ZrAs2Se [P4mm, #99]
functional: r2SCAN+rVV10
width of the energy range where the principal components of Re ε differ in sign: 0.78 eV
mean imaginary dielectric constant ε₂ due to interband transitions at wavelengths of 800 to 2500 nm: 27